Computed values

| Crystal | Symmetry | System | Method | Result |
|---|---|---|---|---|
| rock-salt TiN | Fm-3m | +0.5% biaxial strain in the (001) plane | GGA-PBEsol | basal-plane resistivity scaling figure of merit (ρ_0λ) 6.023 10⁻¹⁶ Ω m²; out-of-plane (c-axis) ρλ product 5.936 10⁻¹⁶ Ω m²; E_strain 1.068 meV atom⁻¹; mean in-plane normal stress in the tension-positive convention 3.575 GPa |
| Y2AsTe | R-3m | on the lattice of Y2PTe | r²SCAN | basal-plane resistivity scaling figure of merit (ρ_0λ) 16.34 10⁻¹⁶ Ω m²; out-of-plane (c-axis) ρλ product 34.38 10⁻¹⁶ Ω m² |
| CaRhGa3 | I4mm, tetragonal | - | GGA-PBEsol | basal-plane resistivity scaling figure of merit (ρ_0λ) 9.920 10⁻¹⁶ Ω m²; out-of-plane (c-axis) ρλ product 11.64 10⁻¹⁶ Ω m²; Hill-averaged Poisson ratio 0.360; speed of sound (longitudinal, polycrystalline) 4.212 km s⁻¹; v_t (polycrystal) 1.972 km s⁻¹; θ_D from elastic constants 248.8 K |
| MgAg2Zn3 | P6/mmm | - | GGA-PBEsol | basal-plane resistivity scaling figure of merit (ρ_0λ) 11.82 10⁻¹⁶ Ω m²; out-of-plane (c-axis) ρλ product 10.12 10⁻¹⁶ Ω m²; Hill-averaged Poisson ratio 0.297; speed of sound (longitudinal, polycrystalline) 4.503 km s⁻¹; v_t (polycrystal) 2.421 km s⁻¹; θ_D from elastic constants 314.5 K |
| Y3Ga | P4/mmm, tetragonal | - | r²SCAN | basal-plane resistivity scaling figure of merit (ρ_0λ) 17.79 10⁻¹⁶ Ω m²; out-of-plane (c-axis) ρλ product 14.85 10⁻¹⁶ Ω m² |
| TaRu2Al | I-4m2, tetragonal | - | GGA-PBEsol | basal-plane resistivity scaling figure of merit (ρ_0λ) 13.16 10⁻¹⁶ Ω m²; out-of-plane (c-axis) ρλ product 11.29 10⁻¹⁶ Ω m² |
| ScTaP2 | P4/mmm, tetragonal | on the lattice of ScZrP2 | r²SCAN | basal-plane resistivity scaling figure of merit (ρ_0λ) 9.989 10⁻¹⁶ Ω m²; out-of-plane (c-axis) ρλ product 9.026 10⁻¹⁶ Ω m² |
| Ta2W2Nb | I4mm, tetragonal | - | GGA-PBEsol | basal-plane resistivity scaling figure of merit (ρ_0λ) 5.601 10⁻¹⁶ Ω m²; out-of-plane (c-axis) ρλ product 8.876 10⁻¹⁶ Ω m²; Hill-averaged Poisson ratio 0.374; speed of sound (longitudinal, polycrystalline) 4.496 km s⁻¹; v_t (polycrystal) 2.017 km s⁻¹; θ_D from elastic constants 265.0 K |
| NbCu2 | I4/mmm, tetragonal | - | BEEF-vdW | basal-plane resistivity scaling figure of merit (ρ_0λ) 5.567 10⁻¹⁶ Ω m²; out-of-plane (c-axis) ρλ product 9.080 10⁻¹⁶ Ω m² |
| LaNiZnGe | R3m, rhombohedral | - | r2SCAN+rVV10 | basal-plane resistivity scaling figure of merit (ρ_0λ) 12.92 10⁻¹⁶ Ω m²; out-of-plane (c-axis) ρλ product 18.49 10⁻¹⁶ Ω m² |
| Ti3In | I4/mmm, tetragonal | - | GGA-PBEsol | basal-plane resistivity scaling figure of merit (ρ_0λ) 11.10 10⁻¹⁶ Ω m²; out-of-plane (c-axis) ρλ product 38.80 10⁻¹⁶ Ω m²; energy per atom referenced to the Pm-3m structure -2.68 meV atom⁻¹ |
| V2AgGa | P4/mmm, tetragonal | - | r²SCAN | basal-plane resistivity scaling figure of merit (ρ_0λ) 7.355 10⁻¹⁶ Ω m²; out-of-plane (c-axis) ρλ product 14.42 10⁻¹⁶ Ω m² |
| Ti3MoAl2 | P-3m1, trigonal | - | GGA-PBEsol | basal-plane resistivity scaling figure of merit (ρ_0λ) 38.77 10⁻¹⁶ Ω m²; out-of-plane (c-axis) ρλ product 44.09 10⁻¹⁶ Ω m²; Hill-averaged Poisson ratio 0.294; speed of sound (longitudinal, polycrystalline) 6.795 km s⁻¹; v_t (polycrystal) 3.671 km s⁻¹; θ_D from elastic constants 487.9 K |
| Sc3Zn2Sn | P4/mmm, tetragonal | - | GGA-PBEsol | basal-plane resistivity scaling figure of merit (ρ_0λ) 18.14 10⁻¹⁶ Ω m²; out-of-plane (c-axis) ρλ product 36.52 10⁻¹⁶ Ω m²; Hill-averaged Poisson ratio 0.285; speed of sound (longitudinal, polycrystalline) 4.922 km s⁻¹; v_t (polycrystal) 2.701 km s⁻¹; θ_D from elastic constants 334.7 K |
| PtAu2Zn | I-4m2, tetragonal | - | r²SCAN | basal-plane resistivity scaling figure of merit (ρ_0λ) 14.89 10⁻¹⁶ Ω m²; out-of-plane (c-axis) ρλ product 7.962 10⁻¹⁶ Ω m² |
| hexagonal close-packed Ti | - | - | GGA-PBEsol | basal-plane resistivity scaling figure of merit (ρ_0λ) 12.32 10⁻¹⁶ Ω m²; out-of-plane (c-axis) ρλ product 9.651 10⁻¹⁶ Ω m² |
| CuAu | P-3m1, trigonal | on the lattice of PtAu | r²SCAN | basal-plane resistivity scaling figure of merit (ρ_0λ) 7.255 10⁻¹⁶ Ω m²; out-of-plane (c-axis) ρλ product 20.37 10⁻¹⁶ Ω m² |
| SrMgPd2Ga | I-4m2, tetragonal | - | GGA-PBEsol | basal-plane resistivity scaling figure of merit (ρ_0λ) 11.75 10⁻¹⁶ Ω m²; out-of-plane (c-axis) ρλ product 17.63 10⁻¹⁶ Ω m²; Hill-averaged Poisson ratio 0.360; speed of sound (longitudinal, polycrystalline) 4.006 km s⁻¹; v_t (polycrystal) 1.871 km s⁻¹; θ_D from elastic constants 229.5 K |
| rock-salt ZrN | Fm-3m | +2.4% uniaxial strain along [001] | r²SCAN | basal-plane resistivity scaling figure of merit (ρ_0λ) 6.636 10⁻¹⁶ Ω m²; out-of-plane (c-axis) ρλ product 7.035 10⁻¹⁶ Ω m²; E_strain 9.924 meV atom⁻¹; uniaxial stress σ (positive in tension) 10.56 GPa |
| Ta2AuAl | I4/mmm, tetragonal | - | GGA-PBEsol | basal-plane resistivity scaling figure of merit (ρ_0λ) 9.792 10⁻¹⁶ Ω m²; out-of-plane (c-axis) ρλ product 18.46 10⁻¹⁶ Ω m²; Hill-averaged Poisson ratio 0.371 |
| face-centered cubic Pd | - | +1.6% uniaxial strain along [111], other dimensions held | r2SCAN-L | basal-plane resistivity scaling figure of merit (ρ_0λ) 4.360 10⁻¹⁶ Ω m²; out-of-plane (c-axis) ρλ product 5.063 10⁻¹⁶ Ω m²; E_strain 1.882 meV atom⁻¹; uniaxial stress σ (positive in tension) 3.615 GPa |
| ScNbIn | I4mm, tetragonal | - | r²SCAN | basal-plane resistivity scaling figure of merit (ρ_0λ) 12.87 10⁻¹⁶ Ω m²; out-of-plane (c-axis) ρλ product 96.32 10⁻¹⁶ Ω m² |
| RuIr3 | I4/mmm, tetragonal | - | r²SCAN | basal-plane resistivity scaling figure of merit (ρ_0λ) 3.909 10⁻¹⁶ Ω m²; out-of-plane (c-axis) ρλ product 4.197 10⁻¹⁶ Ω m² |
| Ta4BN | I-4m2 | - | GGA-PBEsol | basal-plane resistivity scaling figure of merit (ρ_0λ) 10.72 10⁻¹⁶ Ω m²; out-of-plane (c-axis) ρλ product 31.55 10⁻¹⁶ Ω m²; Hill-averaged Poisson ratio 0.377; speed of sound (longitudinal, polycrystalline) 4.476 km s⁻¹; v_t (polycrystal) 1.989 km s⁻¹; θ_D from elastic constants 277.9 K |
| SrAu2ZnSn | I-4m2, tetragonal | - | GGA-PBEsol | basal-plane resistivity scaling figure of merit (ρ_0λ) 11.23 10⁻¹⁶ Ω m²; out-of-plane (c-axis) ρλ product 18.35 10⁻¹⁶ Ω m²; Hill-averaged Poisson ratio 0.396; speed of sound (longitudinal, polycrystalline) 3.108 km s⁻¹; v_t (polycrystal) 1.288 km s⁻¹; θ_D from elastic constants 153.4 K |
| BaPdP | P63/mmc, hexagonal | - | GGA-PBEsol | basal-plane resistivity scaling figure of merit (ρ_0λ) 11.23 10⁻¹⁶ Ω m²; Hill-averaged Poisson ratio 0.325; speed of sound (longitudinal, polycrystalline) 4.244 km s⁻¹; v_t (polycrystal) 2.162 km s⁻¹; θ_D from elastic constants 251.8 K |
| Si3C | P3m1, trigonal | at 10 GPa | GAM | basal-plane resistivity scaling figure of merit (ρ_0λ) 16.99 10⁻¹⁶ Ω m²; out-of-plane (c-axis) ρλ product 31.27 10⁻¹⁶ Ω m² |
| TiAl3-type TaPd3 | - | - | GGA-PBEsol | basal-plane resistivity scaling figure of merit (ρ_0λ) 14.02 10⁻¹⁶ Ω m²; out-of-plane (c-axis) ρλ product 17.07 10⁻¹⁶ Ω m² |
| NbTi4Mo | P3m1 | - | GGA-PBEsol | basal-plane resistivity scaling figure of merit (ρ_0λ) 10.30 10⁻¹⁶ Ω m²; out-of-plane (c-axis) ρλ product 10.16 10⁻¹⁶ Ω m²; Hill-averaged Poisson ratio 0.443; speed of sound (longitudinal, polycrystalline) 5.075 km s⁻¹; v_t (polycrystal) 1.621 km s⁻¹; θ_D from elastic constants 217.2 K |
| TiTa2 | I4/mmm, tetragonal | - | r²SCAN | basal-plane resistivity scaling figure of merit (ρ_0λ) 4.390 10⁻¹⁶ Ω m²; out-of-plane (c-axis) ρλ product 6.457 10⁻¹⁶ Ω m² |
| Ti2RhN | R-3m, rhombohedral | - | r²SCAN | basal-plane resistivity scaling figure of merit (ρ_0λ) 6.781 10⁻¹⁶ Ω m²; out-of-plane (c-axis) ρλ product 17.19 10⁻¹⁶ Ω m² |
| CaRu2Sb2 | I4/mmm | - | GGA-PBEsol | basal-plane resistivity scaling figure of merit (ρ_0λ) 26.23 10⁻¹⁶ Ω m²; out-of-plane (c-axis) ρλ product 15.48 10⁻¹⁶ Ω m²; Hill-averaged Poisson ratio 0.325; speed of sound (longitudinal, polycrystalline) 4.548 km s⁻¹; v_t (polycrystal) 2.317 km s⁻¹; θ_D from elastic constants 279.0 K |